First-principles data

Y3PTe2 (P-3m1), (10-10) surface, 3.6 Å film | SCAN+rVV10 (remark: doubtful: it includes the strain energy of another functional's geometry) | surface energy γ: 1.08 J m-2